Calculated properties

GGA-PBEsol predicts that Al2 O6 Sc1 Y1 [Imm2] (remark: doubtful: the cell and its end members may not have kept one structure) has an energy of mixing from YAlO3 and ScAlO3 in the Imma structure of 8.619 meV/atom.